Within HSE06, the Li_Zn–N_O complex in monoclinic InGaZnO₄ (IGZO) (space group P2/m) (Ga/Zn row ordering, +3 charge state, spin-1/2, at the oxygen site with 2 Ga and 2 Zn neighbors at 1.99 Å on average, near-C1 symmetry) is found to have an integrated spin density summed over all Ga sites of 0.01 electrons, an integrated spin density summed over all In sites of 0.01 electrons, an integrated spin density summed over all Li sites of 0.03 electrons, an integrated spin density summed over all N sites of 0.62 electrons, an integrated spin density summed over all O sites of 0.33 electrons and an integrated spin density summed over all Zn sites of 0.00 electrons.
Within PBEsol on HSE06 geometries, Li on Ga's site in wurtzite GaN (space group P63mc) (charge +1, spin 3/2, about Cs symmetry) (remark: a lower, rearranged state exists; the ground state is unsure) is found to have an integrated spin density summed over all Ga sites of 0.01 electrons, an integrated spin density summed over all Li sites of 0.06 electrons and an integrated spin density summed over all N sites of 2.94 electrons.
The Nᵢ defect in β-gallium oxide (space group C2/m) (q = +1, S = 1, approx. Cs point group) was studied in r²SCAN on HSE06 geometries, where its integrated spin density summed over all Ga sites equals 0.10 electrons, its integrated spin density summed over all N sites equals 1.05 electrons and its integrated spin density summed over all O sites equals 0.85 electrons.
Within DD-PBE0 on HSE06 geometries, the Ga_Si–P_Si complex in α-quartz silica (q = -1, S = 1/2, approximately C1 symmetry) (remark: this charge is never the stable one) is found to have an integrated spin density summed over all Ga sites of 0.00 electrons, an integrated spin density summed over all O sites of 0.46 electrons, an integrated spin density summed over all P sites of 0.54 electrons and an integrated spin density summed over all Si sites of 0.01 electrons.